Crystal	Space group	System	Method	Remark	Result
In4AlP2As3 (11-20) surface	R3m	film 4.2 angstroms in thickness	PET-OMat-S (machine-learned potential)	-	specific surface energy 0.40 J m⁻²
CoRhAl (11-20) surface	P3m1	film 6.7 angstroms in thickness	AM05	-	N(E) within ~0.2 eV of EF 1.124 states/eV per atom; spin polarization P close to the Fermi level -47.30 %; highest spin magnetic moment among all atomic sites 1.478 Bohr magnetons
CoNiSi4	R-3m	(11-20) surface, 3.8 Å film	WC	doubtful: it includes the strain energy of another functional's geometry	specific surface energy 1.78 J m⁻²
ZrSiC2 (11-20) surface	R3m	film 6.6 angstroms in thickness	LDA	-	ionization potential 3.89 eV